First-principles data

LDA gives the (010) surface of Ga4NP2As (Cm) (3.7 Å film) a CBM depth below vacuum of 3.68 eV.
r²SCAN gives the (11-20) surface of BaTiF6 (R-3m) (7.4 Å film) a CBM depth below vacuum of 4.32 eV.
r²SCAN gives the (11-20) surface of RbLi2YCl6 (R-3) (13.0 Å film) a CBM depth below vacuum of 2.42 eV.
HSE06 predicts that the cadmium germanium nitride(010) surface (Pna2₁, No. 33) (t_film = 13.7 Å) has a CBM depth below vacuum of 4.21 eV.
HSE06 gives the gallium niobate(110) surface (I4₁md, No. 109) (t_film = 4.6 Å) a CBM depth below vacuum of 3.96 eV.
AM05 gives the MgCd₄S₃Te₂(100) surface (I-4m2, No. 119) (t_film = 8.6 Å) a CBM depth below vacuum of 3.87 eV.
LDA predicts that the LiCaSb(001) surface (Pnma, No. 62) (t_film = 12.3 Å) has a CBM depth below vacuum of 2.09 eV.
HSE06 gives the point defect Cr_W in a sheet of ordered W₀.₅Mo₀.₅Te₂ (substituted fraction x = 1/6) a CBM depth below vacuum of 3.88 eV.
HSE12 predicts that the neutral point defect V_Te (site 2 of 4) in a sheet of Sb₆SeTe₈ (30-atom supercell) has a CBM depth below vacuum of 4.13 eV.
HISS predicts that the Na₂AuCoO₄(010) surface (Amm2, No. 38) (t_film = 3.6 Å) (remark: not the ground state) has a CBM depth below vacuum of 2.05 eV.
LDA gives the Pb₃Sn₂SeTe₄(100) surface (I4/mmm, No. 139) (t_film = 8.9 Å) a CBM depth below vacuum of 4.39 eV.
PBEsol+D3 gives the (11-20) surface of wurtzite CdO (P63mc) (9.1 Å film) a CBM depth below vacuum of 5.28 eV.